| Compound | Symmetry | System | Theory | Remark | Result |
|---|---|---|---|---|---|
| Al$_4$N$_2$AsP | No. 156 | at 10 GPa | vdW-DF-C09 | - | density of states N(E) averaged over approximately E$_F$ ± 0.2 eV 0.222 states/eV per atom |
| Ru6CoAu | Pm-3 | on the lattice of Ru6CoCu | GGA-PBEsol | - | density of states N(E) averaged over approximately E$_F$ ± 0.2 eV 1.221 states/eV per atom; spin polarisation near the Fermi level 11.69 %; maximum atom-resolved spin moment 1.058 Bohr magnetons |
| Nb3W2Mo3 | Immm | +2% biaxial strain in the (001) plane, other dimensions held | r²SCAN | - | density of states N(E) averaged over approximately E$_F$ ± 0.2 eV 0.468 states/eV per atom; ⟨σ$_∥$⟩ (tension positive) 10.12 GPa |
| Pd2Se3 | R-3m | on the lattice of Pd2Te3 | SG4 | - | density of states N(E) averaged over approximately E$_F$ ± 0.2 eV 0.417 states/eV per atom |
| LaNi$_2$Ga | No. 194 | - | HISS | - | density of states N(E) averaged over approximately E$_F$ ± 0.2 eV 0.513 states/eV per atom |
| CoPtCu$_6$ | No. 187 | - | rMS-RPBEl | - | density of states N(E) averaged over approximately E$_F$ ± 0.2 eV 0.521 states/eV per atom; spin polarisation near the Fermi level -34.92 %; maximum atom-resolved spin moment 1.868 Bohr magnetons |
| YFeC$_2$ | No. 38 | - | HSE03 | - | density of states N(E) averaged over approximately E$_F$ ± 0.2 eV 0.218 states/eV per atom; spin polarisation near the Fermi level -13.38 %; maximum atom-resolved spin moment 2.084 Bohr magnetons |
| gamma''-NbNi$_3$ | No. 139 | (001) biaxial strain, ε = +0.75% | AM05 | - | density of states N(E) averaged over approximately E$_F$ ± 0.2 eV 0.430 states/eV per atom; average electron speed at the Fermi level 3.956 10⁵ m/s |
| V$_3$Se$_2$Te$_4$ | No. 156 | keeping the Mo$_3$Se$_2$Te$_4$ lattice | SCAN | - | density of states N(E) averaged over approximately E$_F$ ± 0.2 eV 0.196 states/eV per atom; spin polarisation near the Fermi level 2.36 %; maximum atom-resolved spin moment 1.263 Bohr magnetons |
| Pd$_2$AgSn$_6$ | No. 12 | - | GGA-PBEsol | - | density of states N(E) averaged over approximately E$_F$ ± 0.2 eV 0.365 states/eV per atom |
| antiperovskite Co$_3$CuN | - | - | r²SCAN+SOC | - | density of states N(E) averaged over approximately E$_F$ ± 0.2 eV 0.386 states/eV per atom; maximum atom-resolved spin moment 1.666 Bohr magnetons; maximum magnitude of the site-projected orbital moment 0.093 Bohr magnetons |
| WIrNi$_4$ | No. 216 | (001) biaxial strain, ε = -1.5% | GGA-PBEsol | - | density of states N(E) averaged over approximately E$_F$ ± 0.2 eV 1.030 states/eV per atom; elastic strain energy 8.860 meV per atom; ⟨σ$_∥$⟩ (tension positive) -8.269 GPa |
| Ir2NiCu2Al5 | Cm | -3% biaxial strain in the (010) plane | HSE | - | density of states N(E) averaged over approximately E$_F$ ± 0.2 eV 0.308 states/eV per atom |
| CeNiCd | No. 189 | - | HSE12s | - | density of states N(E) averaged over approximately E$_F$ ± 0.2 eV 0.834 states/eV per atom |
| SnTe$_3$ | No. 63 | - | r²SCAN | - | density of states N(E) averaged over approximately E$_F$ ± 0.2 eV 0.526 states/eV per atom |
| NbNi$_8$ | No. 139 | - | BEEF-vdW | - | density of states N(E) averaged over approximately E$_F$ ± 0.2 eV 1.228 states/eV per atom; spin polarisation near the Fermi level -26.37 %; maximum atom-resolved spin moment 0.157 Bohr magnetons |
| CoPtPd2Si5 | P3m1 | +3% uniaxial strain along [0001], other dimensions held | rMS-RPBEl | - | density of states N(E) averaged over approximately E$_F$ ± 0.2 eV 0.353 states/eV per atom |
| 1T-vanadium diselenide | - | at 1.5 GPa | r²SCAN+D3(BJ) | - | density of states N(E) averaged over approximately E$_F$ ± 0.2 eV 0.523 states/eV per atom; average electron speed at the Fermi level 1.827 10⁵ m/s; spin polarisation near the Fermi level 81.52 %; maximum atom-resolved spin moment 1.305 Bohr magnetons |
| Al (aluminum) | No. 206 | - | r²SCAN | - | density of states N(E) averaged over approximately E$_F$ ± 0.2 eV 0.637 states/eV per atom |
| CN | No. 216 | - | r²SCAN | - | density of states N(E) averaged over approximately E$_F$ ± 0.2 eV 0.584 states/eV per atom; average electron speed at the Fermi level 6.156 10⁵ m/s; total energy with respect to the Pnnm structure 2084 meV per atom |
| Ge$_2$Si$_5$C | No. 156 | - | DFT-LDA | - | density of states N(E) averaged over approximately E$_F$ ± 0.2 eV 0.116 states/eV per atom |
| fcc rhodium | - | - | TPSS | - | density of states N(E) averaged over approximately E$_F$ ± 0.2 eV 1.314 states/eV per atom; average electron speed at the Fermi level 6.078 10⁵ m/s |
| CaLaAl$_4$ | No. 216 | - | r²SCAN | - | density of states N(E) averaged over approximately E$_F$ ± 0.2 eV 0.631 states/eV per atom |
| Cd$_6$Au | No. 148 | - | GGA-PBEsol | - | density of states N(E) averaged over approximately E$_F$ ± 0.2 eV 0.297 states/eV per atom |
| SnIn2GeP4 | Fmm2 | +3% biaxial strain in the (001) plane, other dimensions held | GGA-PBEsol | - | density of states N(E) averaged over approximately E$_F$ ± 0.2 eV 0.131 states/eV per atom; elastic strain energy 19.97 meV per atom; ⟨σ$_∥$⟩ (tension positive) 4.304 GPa |
| Rb2TaBr6 | Fm-3m | on the lattice of Cs2TaBr6 | r²SCAN | - | density of states N(E) averaged over approximately E$_F$ ± 0.2 eV 1.142 states/eV per atom; shear modulus (VRH average) 4.97 GPa; E$_{VRH}$ 12.37 GPa; C$_{11}$ 12.84 GPa; C$_{12}$ 5.72 GPa; C$_{44}$ 6.21 GPa |
| Sr$_2$N (strontium subnitride) | No. 166 | - | rVV10 | - | density of states N(E) averaged over approximately E$_F$ ± 0.2 eV 0.354 states/eV per atom; average electron speed at the Fermi level 4.332 10⁵ m/s |
| TiWN$_2$ | No. 156 | uniaxially strained by +1.6% along [1-100] | GGA-PBEsol | - | density of states N(E) averaged over approximately E$_F$ ± 0.2 eV 0.607 states/eV per atom; elastic strain energy 1.288 meV per atom; axial stress under uniaxial loading (tensile positive) 2.301 GPa |
| TiFe$_4$In | No. 216 | (111) biaxial strain, ε = +2.4% | WC | doubtful | density of states N(E) averaged over approximately E$_F$ ± 0.2 eV 0.698 states/eV per atom; spin polarisation near the Fermi level 7.43 %; maximum atom-resolved spin moment 1.810 Bohr magnetons |
| Mg$_2$HfAl | No. 123 | keeping the Mg$_2$HfIn lattice | DFT-LDA | - | density of states N(E) averaged over approximately E$_F$ ± 0.2 eV 0.468 states/eV per atom; average electron speed at the Fermi level 4.984 10⁵ m/s |
| Zr$_3$S$_3$Se$_2$Te | No. 156 | (0001) biaxial strain, ε = +1.6% | TM | - | density of states N(E) averaged over approximately E$_F$ ± 0.2 eV 0.223 states/eV per atom |
| Sc$_2$TeS | No. 123 | keeping the Sc$_2$TeSe lattice | rSCAN | - | density of states N(E) averaged over approximately E$_F$ ± 0.2 eV 0.733 states/eV per atom; average electron speed at the Fermi level 5.248 10⁵ m/s |